formula & space group & functional & result \\
\hline
V$_{8}$MnAl & P4/m, tetragonal & DFT (r2SCAN) & ΔE$_{f}$ -0.09 eV/atom \\
La$_{3}$AlBr$_{3}$ & Pm$\bar{3}$m, cubic & r2SCAN+rVV10 & ΔE$_{f}$ -1.50 eV/atom \\
CsSc2Hf5N8 & R-3m & DFT (r2SCAN) & ΔE$_{f}$ -1.83 eV/atom \\
LuAlTe$_{3}$ & Pnnm, orthorhombic & HSE06+D3 & calculated direct gap E$_{g}$^dir 1.47 eV; calculated band-gap energy (incl. SOC) 1.17 eV; mass density 6.20 g/cm^3; decomposition energy ΔE$_{d}$ (compound minus competing phases) 17 meV atom⁻¹ \\